NbTi5O12 (C2/m), neutral titanium monovacancy (site 2 of 3), 36-atom host supercell, chemical potentials taken from the elemental phases
functional: MACE-MPA-0 (machine-learned potential)
formation energy: 8.29 eV

YOBr (P4/nmm)
functional: MACE-MPA-0 (machine-learned potential)
volume: 21.2 Å³/atom

(100) In2AlNAs2 surface (I-4m2), 4.0 Å thick film
functional: DFT-LDA
ionization energy: 4.92 eV

Fe4CoAl, (110)-oriented slab, thickness ≈ 8 Å
functional: DFT (PBEsol)
density of states within about 0.2 eV of the Fermi level: 0.913 states/eV per atom
spin polarisation near the Fermi level: -42.22 %
largest spin moment on one atom: 2.693 μB

Y5HfP6 (C2/m), sulfur on the phosphorus site (site 1 of 2), site fraction 1/18
functional: r2SCAN meta-GGA
remark: doubtful: the average over energy may be far from the value at the Fermi level itself, and can even change the other way
density of states within about 0.4 eV of the Fermi level: 0.195 states/eV per atom

La2AuAl7 (P4mm), silicon on the aluminum site (site 2 of 5), site fraction 1/28
functional: DFT (PBEsol)
density of states within about 0.4 eV of the Fermi level: 0.426 states/eV per atom

CaY2Ru, (110)-oriented slab, around 10 Å in thickness, indices relative to the ordered structure's axes, outermost Ca exchanged for Mg
functional: HSE06 hybrid DFT
density of states within about 0.2 eV of the Fermi level: 0.701 states/eV per atom

Sr2Cu3S3O2 (Imm2)
functional: r2SCAN meta-GGA
mean distance from S to its 2 nearest neighbours: 2.349 Å

(100) Sc5SnTe5 surface (C2/m), 12.2 Å thick film
functional: r²SCAN+SOC
density of states within about 0.2 eV of the Fermi level: 0.418 states/eV per atom

ZrTi5C6 (P4/mmm), neutral Zr vacancy, 48-atom cell, from the pure elements
functional: DFT (PBEsol)
formation energy: 8.76 eV

KIrS2 (R-3m)
functional: r2SCAN meta-GGA
hole mass (harmonic mean over directions): 0.897 m_e

Ta3NbMo4 (P4/mmm), Ti substituting for Ta (site 3 of 3), 1 in 12
functional: HISS
density of states within about 0.4 eV of the Fermi level: 0.703 states/eV per atom

HfTa3Nb2N6 (P3m1)
functional: r2SCAN meta-GGA
density of states within about 0.4 eV of the Fermi level: 0.205 states/eV per atom

Be2Cd2STe3 (Pmm2)
functional: DFT (PBEsol)
volume: 25.4 Å³/atom

(100) Cs3TaO4 surface (I-42m), 9.2 Å thick film
functional: r2SCAN meta-GGA
electron affinity: 1.62 eV

Ca2Pd3Ag (P63/mmc)
functional: DFT (PBEsol)
density of states within about 0.4 eV of the Fermi level: 0.416 states/eV per atom

Sc5In3N8 (P4mm), S substituting for N (site 8 of 8), 6.25% S
functional: SCAN+rVV10
calculated gap between filled and empty levels: 0.000 eV

Hf2Ni2Sn (P42/mnm), (100) surface, 3.5 Å film
functional: r2SCAN meta-GGA
work function: 3.89 eV

Ti2NAs (P63/mmc), neutral nitrogen monovacancy, 32 atoms/cell
functional: r2SCAN meta-GGA
mean outward shift of the defect site's first shell of neighbours: 0.075 Å
largest shift of a host atom: 0.075 Å

NiTa2O6 (P42/mnm), gallium on the nickel site, site fraction 1/4
functional: DFT (PBEsol)
calculated widest gap near the Fermi level: 0.664 eV
calculated gap between filled and empty levels: 0.000 eV

NbW2Mo3Co7 (R3m)
functional: DFT (PBEsol)
density of states within about 0.4 eV of the Fermi level: 1.166 states/eV per atom
spin polarisation near the Fermi level: -4.89 %
largest spin moment on one atom: 0.903 μB

SrMg2Ag4 (I4/mmm)
functional: r²SCAN+SOC
remark: doubtful
density of states within about 0.2 eV of the Fermi level: 0.327 states/eV per atom

Sc5O2 (P-1), molybdenum on the scandium site (site 3 of 3), site fraction 1/20
functional: MS-B86bl
remark: doubtful: it includes the strain energy of another functional's geometry
substitution energy: 1.71 eV

(010) Sc3SiSe2 surface (C2/c), 5.7 Å thick film
functional: HSE06 hybrid DFT
calculated band gap: 0.00 eV

MgCd2Hg4Te7 (P1)
functional: HSE06 hybrid DFT
calculated widest gap near the Fermi level: 0.731 eV
calculated gap between filled and empty levels: 0.731 eV

ZrSn3Se8 (P2/m), sheet, 1 layer
functional: HSE06+D3
ionization energy: 6.65 eV

(11-20) CdAl4Sb4S surface (R3m), 6.5 Å thick film
functional: r2SCAN meta-GGA
ionization energy: 5.25 eV

Co6PtNi2Al3 (C2/m)
functional: DFT (PBEsol)
lattice constant a: 12.36 Å
lattice constant b: 5.051 Å
lattice constant c: 4.400 Å

SbTe (P-3m1), manganese on the antimony site (site 1 of 3), site fraction 1/18
functional: HSE06+D3(BJ)
remark: doubtful
substitution energy: -1.35 eV

VFe6Ga (P4/mmm), aluminum on the gallium site, site fraction 1/4
functional: r²SCAN+rVV10
remark: doubtful
substitution energy: -0.22 eV

wurtzite-stannite MgCu2SiS4, tantalum on the copper site, site fraction 1/8
functional: HSE06 hybrid DFT
lattice constant a: 7.588 Å
lattice constant b: 6.553 Å
lattice constant c: 6.204 Å
mean distance from the doped site to its 4 nearest neighbours: 2.414 Å
change in volume per atom: 1.614 %

Pt3TeS2Se3 (Cm), neutral S vacancy (site 2 of 2), 27-atom cell
functional: r2SCAN meta-GGA
density of states within about 0.4 eV of the Fermi level: 0.263 states/eV per atom